First-principles data

- Mo diffusion along the coincidence interface of Ru(0001) with Si-terminated 3C-SiC(111), 4:3 coincidence cell, rotation angle 30°, SiC strained by 1.4% and 1.4%: DFT (PBEsol) (remark: the same calculation in r2SCAN missed its lab check; an idealized interface) relative stability of substitutional Mo (energy above the lowest-energy Mo state there) 0.00 eV, ΔE(Mo_Ru–V_Ru) vs. the lowest-energy Mo configuration there 2.15 eV